According to HSE06, tin on the aluminum site in sapphire (alumina) (net spin 0 μB at charge +1 and 1 μB at charge 0) (remark: one charge is never the lowest (negative U); such values missed their lab check) has a Franck–Condon energy EFC in final charge state +1, from the ground-state geometry of initial charge state 0 of 1.80 eV, a mean number of phonons emitted (Huang–Rhys factor) on relaxing in charge state +1 from the charge 0 geometry of 35, a ħΩ (charge +1, +1/0 configuration coordinate) of 44 meV, a Franck–Condon energy EFC in final charge state 0, from the ground-state geometry of initial charge state +1 of 1.77 eV, a mean number of phonons emitted (Huang–Rhys factor) on relaxing in charge state 0 from the charge +1 geometry of 35 and a ħΩ (charge 0, +1/0 configuration coordinate) of 44 meV.